Computed values

* amorphous Si3N4 with 4.3 NH2 and 4.3 NH per nm², reaction N-H* + MoCl5 → N-MoCl4* + HCl at a full inhibitor layer of 2,2,6,6-tetramethyl-3,5-heptanedione (enol) (bound by Hthd + NH2* → C11H19O2* + NH3; 1.7 per nm²), less one molecule per cell,, 1.16 nm² cell: optB88-vdW//r2SCAN+rVV10 (remark: not checked against measurements; an unconfirmed saddle; its edge-sharing tetrahedra may be unusually reactive; one patch of a glass that a learned potential made; the adsorbed precursor is ionized, so this holds only at about one per cell; the reference layer relaxed to a lower form; the slab has a lower form) activation barrier (from the adsorbed state) 0.20 eV
* amorphous InGaZnO4 with a low mass density of 5.53 g cm⁻³, O atom (bonded to 2 In and 2 Zn at 2.02 to 2.32 Å), melt-quench model no. 7, without defects: r2SCAN with semicore states (remark: such values missed their lab check; a learned potential made the glass) quadrupole coupling C_Q of ¹⁷O -2.79 MHz
* H-terminated Si(111) (one H per surface Si) after addition of 2.6 HCl per nm², recoil ejection of Cl from the surface, outward normal impulse on an outermost chlorine atom bound to 1 surface silicon atom, 1.15 nm² simulation cell at 0 K: r2SCAN molecular dynamics (remark: this method missed its lab check on differences between elements' cohesive energies) threshold recoil energy (at which the Cl leaves as Cl3Si) 3.90 eV
* TiI4 adsorbed on α-quartz SiO2(0001) with 9.7 × 10¹⁴ geminal silanols per cm², molecularly adsorbed at 0.70 per nm²: r2SCAN+rVV10 (remark: this method missed its lab check) adsorption energy (negative if bound) -0.65 eV
* Cu2O(100) with bridging OH at an areal density of 5.6/nm², standing in for copper's native oxide, reaction MoCp2H2 → MoH(C5H5)2* + H* (MoCp2H2 = bis(cyclopentadienyl)dihydridomolybdenum), A = 1.43 nm² per cell: HSE06-D3(BJ)//r2SCAN+rVV10 (remark: not checked against measurements) reaction energy (from the separated reactants to the adsorbed products, with the surface annealed) -0.79 eV
* amorphous mixed oxide of indium, gallium and zinc in the atomic proportions 2:1:1, Ga atom (neighbours O at 1.82, 1.88, 1.90 and 1.94 Å; nearest metal Zn at 3.00 Å), melt-quench model no. 2, without defects: LAK ΔSCF on r2SCAN geometries (remark: not checked against measurements; a learned potential made the glass) core-level Ga 2p binding-energy shift (relative to its element's mean in the defect-free film) -0.35 eV
* amorphous Ga2O3, O atom (neighbours Ga at 1.82 Å (which has 4 O), Ga at 1.83 Å (4 O); H at 2.03 Å; 2.03 Å from the defect) with the most spin in its sphere at interstitial H (charge 0; as H on metal; nearest metals Ga at 1.8 Å, Ga at 2.2 Å, Ga at 2.6 Å, Ga at 2.8 Å and Ga at 3.4 Å): LAK on r2SCAN geometries (remark: a learned potential made the glass; this form is never the stable one in HSE06) isotropic ¹⁷O hyperfine coupling -59.0 MHz, principal ¹⁷O hyperfine value (smallest in size) 2.0 MHz, principal ¹⁷O hyperfine value (middle in size) 3.0 MHz, principal ¹⁷O hyperfine value (largest in size) -183 MHz
* substitutional Si at a site 4.3 Å below the Rh(111) surface: r2SCAN+rVV10 on rescaled rev-vdW-DF2 geometries (remark: the same calculation in rev-vdW-DF2 missed its lab check on pure metals; the slab may have a lower magnetic state) substitution energy (Si taken from solid Si, Rh returned to solid Rh) -1.24 eV